## amorphous InGaZnO4 (cooled at 270 K/ps), O atom (bonded to 2 In and 1 Ga; to 3 In and 1 Ga without the defect; 3.66 Å from the defect) at interstitial H (charge +1; as a hydroxyl; nearest metals Ga at 2.4 Å, Ga at 2.6 Å, In at 2.7 Å, In at 2.8 Å and Ga at 2.9 Å)
LAK on r2SCAN geometries results
remark: such values missed their lab check; a learned potential made the glass
quadrupole coupling C_Q of ¹⁷O: 3.12 MHz